Simulation summary

Crystal & Space group & Case & experimental value & Functional & Remark & Specific surface energy [J/m²] \\
\hline
CuPt-ordered GaAlAs$_2$(11$\bar{2}$0) & - & 8.0 Å thick & - & LDA & - & 0.84 \\
body-centered cubic Nb(001) & - & 16.5 Å thick & Nb (Im-3m): mean surface energy = 2.1 J/m² (high temperature, near melting point) & SevenNet-0 (machine-learned potential) & - & 2.63 \\
Cd4SSeTe2(11-20) & #160 & 8.8 Å thick film & - & PET-OMat-S (machine-learned potential) & - & 0.18 \\
ScAuGe(100) & P4/nmm, No. 129 & 4.8 Å thick & - & PBE & - & 0.65 \\
scheelite-type AgReO$_4$(001) & - & 8.5 Å thick & - & SCAN & doubtful: it includes the strain energy of another functional's geometry & 0.31 \\
rutile TiO$_2$(100) & - & 9.2 Å thick & TiO2 (rutile, P42/mnm): mean surface energy = 2.2 J/m² (surface enthalpy) & Buckingham (force field) & - & 2.10 \\
InAl$_2$P$_2$As(11$\bar{2}$0) & P3m1, No. 156 & 4.0 Å thick & - & PBEsol & - & 0.66 \\
hcp Cu(0001) & P6$_3$/mmc, No. 194 & 6.2 Å thick & Cu (phase not stated): mean surface energy = 1.72 J/m² (at the melting point) & PET-OMat-S (machine-learned potential) & - & 1.41 \\
Ba$_3$Al$_2$Si$_2$(010) & Immm, No. 71 & 10.0 Å thick & - & PBEsol & - & 0.75 \\
Ta$_2$O$_5$(010) & Pmmn, No. 59 & 19.7 Å thick & - & LDA & doubtful: it includes the strain energy of another functional's geometry & 1.00 \\
B2 AlNi(110) & Pm$\bar{3}$m, No. 221 & 10.2 Å thick & - & r2SCAN & doubtful: it includes the strain energy of another functional's geometry & 1.78 \\
γ-CuBr(110) & F$\bar{4}$3m, No. 216 & 10.1 Å thick & - & PBE & - & 0.02 \\
Ti & Fm-3m & (110) surface, 22.9 Å film & Ti (phase not stated): mean surface energy = 1.69 J/m² (solid-vapor, at the melting point) & optB88-vdW & doubtful: it includes the strain energy of another functional's geometry & 1.97 \\
antifluorite Mg$_2$Ge(111) & - & 7.4 Å thick & - & PET-MAD-S 1.6+D3(BJ) (machine-learned potential) & - & 0.85 \\
TaAl & R-3m & (10-10) surface, 5.9 Å film & - & PBE & - & 1.93 \\
YLuO3 & P63/mmc & (11-20) surface, 7.3 Å film & - & PET-MAD-S 1.6 (machine-learned potential) & - & 1.42 \\